1. Sc5GeS5 [C2/m]: r2SCAN meta-GGA enthalpy of formation -1.98 eV per atom
2. α-PbO2-type tin dioxide: r2SCAN+rVV10 enthalpy of formation -1.94 eV per atom [experiment: SnO2 (tetragonal, P42/mnm): formation enthalpy -577.6 kJ/mol (298.15 K)]
3. BaBi2Cd [#139]: r2SCAN meta-GGA enthalpy of formation -0.66 eV per atom
4. LaRu2Si2 [#139]: DFT (PBEsol) enthalpy of formation -0.89 eV per atom
5. Nb3W5 [#229]: r2SCAN meta-GGA enthalpy of formation -0.05 eV per atom
6. B7IrSc3 [#63]: r2SCAN meta-GGA enthalpy of formation -0.80 eV per atom
7. InNbO4 [P2/c]: r2SCANh enthalpy of formation -2.52 eV per atom
8. CaGeN2 [#122]: r2SCANh enthalpy of formation -0.80 eV per atom
9. Sr3In2P4 [C2/c]: r2SCAN meta-GGA enthalpy of formation -1.01 eV per atom
10. GeV5 [#65]: r2SCAN meta-GGA enthalpy of formation -0.22 eV per atom
11. MnNi4 [#65]: r2SCAN meta-GGA enthalpy of formation -0.16 eV per atom
12. Ge6N11Y3 [#100]: r2SCAN meta-GGA enthalpy of formation -0.67 eV per atom
13. AgIn2Se4 [#82]: r2SCAN+rVV10 enthalpy of formation -0.43 eV per atom
14. AlHfTi [#194]: DFT (PBEsol) enthalpy of formation -0.23 eV per atom
15. Ba2AgScO4 [P4/mmm]: r2SCAN meta-GGA enthalpy of formation -2.72 eV per atom
16. pyrochlore lanthanum hafnate [#227]: r2SCAN+rVV10 enthalpy of formation -3.90 eV per atom
17. Al4NiSr [#63]: r2SCAN meta-GGA enthalpy of formation -0.36 eV per atom
18. AgCuZnSnTe4 [I-4]: r2SCAN+rVV10 enthalpy of formation -0.24 eV per atom
19. Tl2Mn2(SO4)3 [P213]: r2SCAN+U enthalpy of formation -1.73 eV per atom
20. monoclinic strontium orthosilicate: r2SCAN meta-GGA enthalpy of formation -3.30 eV per atom [experiment: formation enthalpy -3.448 eV/atom (monoclinic)]
21. CsRbSe5 [#19]: r2SCAN+rVV10 enthalpy of formation -0.73 eV per atom
22. BiInS2 [P21/m]: r2SCAN meta-GGA enthalpy of formation -0.55 eV per atom
23. Sc8As6Se [Fm-3m]: r2SCAN meta-GGA enthalpy of formation -1.50 eV per atom
24. F6HgMg2 [#162]: r2SCAN meta-GGA enthalpy of formation -3.06 eV per atom